{"formula": "Zn4SSe2Te", "sg": "Cmmm", "xc": "HSE06", "calculated band gap Eg [eV]": 0.00}
{"formula": "W2OF8", "sg": "C2/m, #12", "case": "(001) in-plane biaxial strain of +1.2%", "xc": "r2SCAN+rVV10", "average volume per atom [Å^3/atom]": 15.5}
{"formula": "BCl", "sg": "P42/nmc, #137", "case": "external pressure of 1 GPa", "xc": "LDA", "lowest optical phonon frequency at Γ (imaginary shown as negative) [1/cm]": -38.70}
{"formula": "MgMn2O3", "sg": "C2/m, #12", "xc": "r2SCAN", "magnetic moment [μB/atom]": 0.00}
{"formula": "Zr8CuRuRh2", "sg": "I4/mmm, #139", "xc": "PBEsol", "bulk modulus B0 [GPa]": 141}
{"formula": "Sc2IrCu", "sg": "Fm-3m", "xc": "HSE06", "lowest optical phonon frequency at Γ (imaginary shown as negative) [1/cm]": 107.2}
{"formula": "Ba3OSe2", "sg": "P-3m1, #164", "case": "same cell size and shape as Ba3OS2", "xc": "HSE06", "calculated band gap Eg [eV]": 2.62}
{"formula": "CaZn2GaSi", "sg": "I-4m2, #119", "xc": "r2SCAN+SOC", "average volume per atom [Å^3/atom]": 18.2}